Calculated properties

Task: estimate the MVS result for the (100) surface of CaCo2Si2 (I4/mmm) (11.5 Å film).
Answer: N(E) within ~0.2 eV of EF 0.558 states/eV per atom

Q: What does DFT (r2SCAN) give for a (001) film of Zr3Au2Zn4 (about 14 Å thick ({10-11} on the underlying hexagonal axes), with Cu for the outermost Zn)?
A: The N(E) within ~0.2 eV of EF is 0.600 states/eV per atom.

Q: What does DFT (PBEsol) give for a (11-20)-oriented surface of PdRh (P3m1) (film 8.1 angstroms in thickness)?
A: The N(E) within ~0.2 eV of EF is 1.711 states/eV per atom.

Task: estimate the r²SCAN+rVV10 result for the (001) surface of VAl12 (Im-3) (7.5 Å film) (remark: doubtful).
Answer: N(E) within ~0.2 eV of EF 0.350 states/eV per atom

Task: estimate the DFT (PBEsol) result for the (010) surface of Ti3VC2N2 (C2/m) (6.0 Å film) (remark: doubtful: the average over energy may be far from the value at the Fermi level itself, and can even change the other way).
Answer: N(E) within ~0.2 eV of EF 0.468 states/eV per atom

Q: What does DFT (PBEsol) give for a (010)-oriented film of Ni5Ti (thickness ~10 Å, Pd replacing the outermost Ni atoms)?
A: The N(E) within ~0.2 eV of EF is 0.793 states/eV per atom.

Task: estimate the DFT (LDA) result for a sheet of Ti2SiAsTe2 (P-4m2) (2 layers).
Answer: N(E) within ~0.2 eV of EF 0.363 states/eV per atom

Q: What does mBEEF give for a (10-10)-oriented film of NbTa2P3 (~10 Å thick ({11-20} of the parent hexagonal lattice), outermost Ta replaced by Mo)?
A: The N(E) within ~0.2 eV of EF is 0.611 states/eV per atom.

Q: What does hybrid DFT (HSE06) give for the (100) surface of SnHgS2 (P-1) (7.5 Å film)?
A: The N(E) within ~0.2 eV of EF is 0.215 states/eV per atom.

Q: What does DFT (PBEsol) give for a (100)-oriented surface of AlIr2TaSr (I-4m2) (film 6.3 angstroms in thickness)?
A: The N(E) within ~0.2 eV of EF is 0.644 states/eV per atom.

Task: estimate the hybrid DFT (HSE06) result for a (100)-oriented surface of SnIrBaGe (P4/nmm) (film 4.2 angstroms in thickness) (remark: doubtful).
Answer: N(E) within ~0.2 eV of EF 0.342 states/eV per atom

Q: What does DFT (PBEsol) give for a (0001) film of Fe2Co3 (about 10 Å thick ({111} on the underlying cubic axes), with Ru for the outermost Fe)?
A: The N(E) within ~0.2 eV of EF is 1.373 states/eV per atom, the spin polarisation in the vicinity of the Fermi level is -21.99 % and the maximum site-projected spin moment is 1.559 Bohr magnetons.

Task: estimate the DFT (r2SCAN) result for AlGaIrCa (C2/m).
Answer: N(E) within ~0.2 eV of EF 0.446 states/eV per atom

Q: What does DFT (PBEsol) give for a (10-10)-oriented surface of Al2W3Ti3 (R32) (film 10.2 angstroms in thickness)?
A: The N(E) within ~0.2 eV of EF is 1.018 states/eV per atom.

Q: What does HSE12s+SOC give for a (100)-oriented surface of CuBaGe3 (I4mm) (film 6.8 angstroms in thickness) (remark: doubtful)?
A: The N(E) within ~0.2 eV of EF is 0.396 states/eV per atom.

Q: What does hybrid DFT (HSE06) give for Zn3Ni2Hf2 (C2/m)?
A: The N(E) within ~0.2 eV of EF is 0.410 states/eV per atom.

Task: estimate the vdW-DF3-opt1 result for Rh3ScY2 (Cmmm) (remark: doubtful).
Answer: N(E) within ~0.2 eV of EF 0.423 states/eV per atom

Q: What does DFT (r2SCAN) give for Ir8Ni (I4/mmm)?
A: The N(E) within ~0.2 eV of EF is 1.073 states/eV per atom.

Q: What does r²SCAN+SOC give for the (100) surface of YZrGe (P4/nmm) (4.1 Å film)?
A: The N(E) within ~0.2 eV of EF is 1.645 states/eV per atom.

Q: What does DFT (PBEsol) give for a (001)-oriented surface of Sn6Ru4Sc (I-42m) (film 9.8 angstroms in thickness)?
A: The N(E) within ~0.2 eV of EF is 0.717 states/eV per atom.

Task: estimate the r²SCAN+SOC result for the (100) surface of ThRuSi3 (I4mm) (4.2 Å film).
Answer: N(E) within ~0.2 eV of EF 0.599 states/eV per atom

Task: estimate the WC result for a (100)-oriented surface of Pt4Sr2Si3 (I-4m2) (film 6.2 angstroms in thickness).
Answer: N(E) within ~0.2 eV of EF 0.620 states/eV per atom

Q: What does vdW-DF3-opt2 give for a (100)-oriented surface of PtIr (P4/nmm) (film 8.2 angstroms in thickness)?
A: The N(E) within ~0.2 eV of EF is 1.535 states/eV per atom.

Q: What does HSEsol give for a (10-10)-oriented surface of AlCu2Ba (R-3m) (film 7.4 angstroms in thickness) (remark: doubtful)?
A: The N(E) within ~0.2 eV of EF is 0.406 states/eV per atom.

Task: estimate the DFT (PBEsol) result for a (110)-oriented film of Mg3CaSr2 (≈9-Å-thick layer with the outermost Ca substituted by Ba, indices in the ordered crystal's lattice basis).
Answer: N(E) within ~0.2 eV of EF 1.175 states/eV per atom

Task: estimate the r²SCAN+SOC result for a (001)-oriented surface of Rh3V2 (Immm) (film 20.6 angstroms in thickness).
Answer: N(E) within ~0.2 eV of EF 1.029 states/eV per atom

Task: estimate the r²SCAN+SOC result for a (11-20)-oriented surface of SnTiScN (P63mc) (film 7.9 angstroms in thickness).
Answer: N(E) within ~0.2 eV of EF 0.569 states/eV per atom

Q: What does DFT (PBEsol) give for a (110)-oriented surface of Ni5Pt3 (P4/mmm) (film 7.5 angstroms in thickness)?
A: The N(E) within ~0.2 eV of EF is 1.719 states/eV per atom, the spin polarisation in the vicinity of the Fermi level is -56.92 % and the maximum site-projected spin moment is 0.745 Bohr magnetons.

Task: estimate the DFT (r2SCAN) result for a (110)-oriented surface of MgBa5 (P4/mmm) (film 9.2 angstroms in thickness).
Answer: N(E) within ~0.2 eV of EF 1.594 states/eV per atom

Q: What does DFT (PBEsol) give for a (010)-oriented surface of GaPt2Zr2 (C2/c) (film 11.2 angstroms in thickness)?
A: The N(E) within ~0.2 eV of EF is 0.814 states/eV per atom.

Task: estimate the DFT (r2SCAN) result for a (110)-oriented surface of Cu2Pt3Co (Pmm2) (film 6.5 angstroms in thickness).
Answer: N(E) within ~0.2 eV of EF 0.728 states/eV per atom, spin polarisation in the vicinity of the Fermi level -39.59 % and maximum site-projected spin moment 2.254 Bohr magnetons

Task: estimate the rVV10 result for SbSe2 (P-3m1) (remark: doubtful: it relaxed to a cell whose proportions differ from the given one's by over 8%).
Answer: N(E) within ~0.2 eV of EF 0.675 states/eV per atom and mean carrier speed at the Fermi energy 5.066 10⁵ m/s